Q: What does transition-state theory on rev-vdW-DF2//r2SCAN+rVV10 give for the reaction O-[C2H6ClSi]* + HfCl4 → O-HfCl3* + [C2H6ClSi]Cl at a full inhibitor layer of dichlorodimethylsilane (bound by SiMe2Cl2 + H* → SiC2H6Cl* + HCl; 3.3 per nm²), less one molecule per cell, on amorphous HfO2 with 6.7×10¹⁴ OH/cm² (at a gas pressure of 10 Pa, in a 1.19 nm² simulation cell) (remark: not checked against measurements; an unconfirmed saddle; one patch of a glass that a learned potential made; with estimated vibrations)?
A: The log10 of the surface reaction rate constant relative to the adsorbed state, k in s⁻¹, T = 250 °C is -3.5.

Task: estimate the transition-state theory on ωB97M-V//r2SCAN+rVV10 result for the reaction O-[C3H9Si]* + ZrCp(NMe2)3 → O-Zr(C5H5)(NMe2)2* + [C3H9Si]NMe2 (ZrCp(NMe2)3 = (cyclopentadienyl)tris(dimethylamido)zirconium) at a full inhibitor layer of (dimethylamino)trimethylsilane (bound by SiMe3(NMe2) + H* → SiC3H9* + C2H7N; 2.8 per nm²), less one molecule per cell, on amorphous SiO2 with 4.1×10¹⁴ OH/cm² (at a gas pressure of 10 Pa, in a 1.45 nm² simulation cell) (remark: not checked against measurements; a higher saddle may lie on the way; from a constrained structure, not a true saddle; one patch of a glass that a learned potential made; the slab has a lower form; with estimated vibrations).
Answer: log10 of the surface reaction rate constant relative to the adsorbed state, k in s⁻¹, T = 250 °C -13.3